First-principles data

wurtzite GaN, scandium–calcium defect pair (Sc_Ga–Ca_Ga), charge -1, atom: Sc with 4 N at 2.00 to 2.09 Å, part of the defect by PBEsol ΔSCF on r²SCAN geometries (remark: such values missed their lab check, which had only other elements) -> Sc 2p core-level binding energy shift relative to substitutional Sc on the Ga site in charge state 0 -0.64 eV
Zr-site Ir in amorphous ZrB2, unweighted average over sites by RPBE on r²SCAN geometries (remark: not checked against measurements; a learned potential made the glass; some hops don't start from their lowest state; some hops differ from the host atom's; sites were chosen for an easy hop of the host's atom) -> binding energy of the solute–V_Zr pair at neighbouring sites (positive = bound) 0.11 eV, activation energy of the vacancy hop relative to that of Zr itself (difference in barriers minus vacancy binding) 0.05 eV
oxygen interstitial close to the amorphous HfO2/amorphous In2O3 interface, 1.1 Å into the amorphous In2O3 from interface 2, bonded to 2 In + 1 O at charge +2, bonded to 1 Hf + 3 In at charge -2 by HISS (remark: one site in one model; a metastable level in HSE06; includes a wider rearrangement of the stack; the defect moves or rebonds away from this site; not converged with the cell's size; the same calculation in HSE06 missed its lab check) -> -1/-2 trap level above the valence band edge of amorphous In2O3 1.78 eV
Be:ZrO2 in the antipolar Pbca phase, 3.12 cation% Be, with compensating V_O on 1.56% of O sites, epitaxially strained to the (111) plane of the polar phase at 0% biaxial strain, in its own lowest-energy orientation, single Zr31BeO63 SQS by HSE06 on r²SCAN+rVV10 geometries (remark: not checked against measurements) -> total energy difference with respect to the Pca2_1 ferroelectric film -1.0 meV per formula unit
α-cristobalite SiO2(101) with 4.9 single silanols per nm², reaction O-AlMeCl* + H2O2 → O-AlCl(OMe)* + H2O (oxidant's insertion; following O-H* + AlMe2Cl → O-AlMeCl* + CH4; the grafted Al is bonded to one O and one OH of the surface), 1.63 nm² cell by r²SCAN+rVV10 (remark: not checked against measurements; a higher saddle may lie on the way) -> intrinsic activation energy (adsorbed state to transition state) 1.15 eV, transition-state energy relative to the separated reactants 0.23 eV, ΔE‡_rev (adsorbed products → TS) 4.65 eV
HfO2 (Pca21), Al on Hf's site next to F on O's site, charge +1, spin 1/2, on the O site with 3 Hf at a mean 2.10 Å, about C1 symmetry, nucleus: O with 1 Al at 1.98 Å, 2 Hf at 2.08 to 2.25 Å and 1 O at 2.26 Å, 2.26 Å from the atom with the most spin by HSE06 (remark: a lower, rearranged state exists; the electron may be partly the host's own) -> atomic p spin population ρp (PAW sphere) 0.245 electrons
transport of a substitutional Si atom with an accompanying vacancy on the Rh sublattice along the Σ3 (112)[1-10] symmetric tilt grain boundary of CsCl-prototype RhAl by PBEsol (remark: not checked against measurements; the defect's lowest form includes an antisite, and might come apart) -> E_seg relative to the same defect in bulk RhAl (negative = bound) -1.62 eV
NiAl (Pm-3m), randomly placed Ge atoms on Al sites, 6.1 per 100 lattice sites, or 12% of the Al sites by PBEsol -> typical nearest-neighbour Ge–Ge separation 3.68 Å, typical distance d(Ge–Al) to the closest Al atom 2.86 Å, typical distance d(Ge–Ni) to the closest Ni atom 2.44 Å, typical nearest-neighbour Al–Al separation 2.84 Å, typical distance d(Al–Ni) to the closest Ni atom 2.47 Å, typical nearest-neighbour Ni–Ni separation 2.84 Å
amorphous InGaO_x (In/Ga = 1/1), Ga atom (bonded to 5 O at 1.86 to 2.13 Å), undefected host, quenched structure no. 6 by HSE06 on r²SCAN geometries (remark: such values missed their lab check; a learned potential made the glass) -> nuclear quadrupole coupling constant C_Q of ⁷¹Ga 12.4 MHz
h-BN, oxygen–nitrogen defect pair (O_N–N_B), at the measured lattice, charge -1, atom: B with 1 O at 1.37 Å and 2 N at 1.45 Å, 1.4 Å from the defect by r²SCAN ΔSCF (remark: such values missed their lab check, which had only other elements) -> B 1s core-electron binding energy shift (ΔCEBE) relative to the pristine lattice -0.54 eV, initial-state component of the boron 1s XPS chemical shift, referenced to the defect-free host -0.36 eV, core-hole screening component of the boron 1s XPS chemical shift vs. the defect-free crystal -0.18 eV
vapor-phase exchange reaction [Pt(acac)2] + SiCl4 → [Pt(acac)Cl] + SiCl3OC(CH3)(CHC(CH3)(O)), acac: acetylacetonate by r²SCAN-D4//ωB97X-D3(BJ) (remark: not checked against measurements) -> enthalpy of reaction at 298 K 153.3 kJ mol⁻¹
gas-phase dissociative electron attachment e⁻ + SbH(tBu)2 → SbH(tBu)⁻ + tBu by r²SCAN-D4//ωB97X-D3(BJ) (remark: not checked against measurements) -> minimum energy thermochemically required for the reaction at 0 K 0.55 eV